{"compound": "tetragonal Ba4AgGa", "space_group": "No. 123", "method": "r2SCAN+rVV10", "magnetic moment per atom [μ_B/atom]": 0.00}
{"compound": "monoclinic C3H4Cl2CuN2S", "space_group": "No. 14", "method": "r2SCAN+rVV10", "H 1s electron count per atom (filled states)": 0.6, "occupied H 1s band center relative to the valence band maximum [eV]": -5.58, "S 3p electron count per atom (filled states)": 3.6, "occupied S 3p band center relative to the valence band maximum [eV]": -4.07, "Cl 3p electron count per atom (filled states)": 5.6, "occupied Cl 3p band center relative to the valence band maximum [eV]": -1.61}
{"compound": "triclinic MgAu3Ge", "space_group": "No. 2", "method": "DFT-r2SCAN", "modulus of the germanium nuclear quadrupole coupling e²Qq/h [MHz]": 36.8, "highest ν_NQR(Ge) [MHz]": 6.12}
{"compound": "orthorhombic La3Ir2Cu3", "space_group": "No. 63", "method": "DFT-r2SCAN", "electronic DOS at the Fermi energy [per eV per atom]": 0.57}
{"compound": "orthorhombic Y4ZnGa3", "space_group": "No. 25", "method": "DFT-r2SCAN", "avg. Bader charge (Y) [e]": 1.56, "avg. Bader charge (Zn) [e]": -1.46, "avg. Bader charge (Ga) [e]": -1.60}
{"compound": "monoclinic CoInTiS3", "space_group": "No. 11", "method": "DFT-r2SCAN", "C44 [GPa]": 29.0, "C55 [GPa]": 23.3, "C66 [GPa]": 12.7, "C15 [GPa]": 7.6, "C25 [GPa]": 0.4, "C35 [GPa]": 26.6}
{"compound": "Sc3CoSb2", "space_group": "Pnma", "method": "DFT-r2SCAN", "PDOS(E_F) of scandium 3d orbitals per eV per atom of Sc": 0.57, "PDOS(E_F) of cobalt 3d orbitals per eV per atom of Co": 0.46, "PDOS(E_F) of antimony 5s orbitals per eV per atom of Sb": 0.006, "PDOS(E_F) of antimony 5p orbitals per eV per atom of Sb": 0.090}
{"compound": "orthorhombic Y3Pt2Ge3", "space_group": "No. 63", "method": "DFT-r2SCAN", "C11 [GPa]": 211, "C12 [GPa]": 72.4, "C13 [GPa]": 73.8, "C22 [GPa]": 191, "C23 [GPa]": 61.4, "C33 [GPa]": 177}
{"compound": "monoclinic calcium metaphosphate", "space_group": "No. 9", "method": "DFT-r2SCAN", "average Bader volume of Ca [Å3]": 12.3, "average Bader volume of P [Å3]": 2.8, "average Bader volume of O [Å3]": 16.2}
{"compound": "monoclinic neptunium pentoxide", "space_group": "No. 15", "method": "DFT-HSE06", "calculated smallest direct gap [eV]": 3.20}
{"compound": "trigonal CsAgFe2I8", "space_group": "No. 147", "method": "DFT-HSE06", "max abs(m) in Fe atomic spheres [μB]": 3.87, "max abs(m) in I atomic spheres [μB]": 0.13}
{"compound": "Rb2Sn(OH)6", "space_group": "R-3", "method": "DFT-r2SCAN", "bulk-to-shear modulus ratio": 2.39, "longitudinal sound velocity [km s⁻¹]": 3.61, "S-wave velocity V_S [km s⁻¹]": 1.87, "Debye sound velocity v_D [km s⁻¹]": 2.09, "Debye temp. [K]": 277, "minimum lattice thermal conductivity [W m-1 K-1]": 0.81}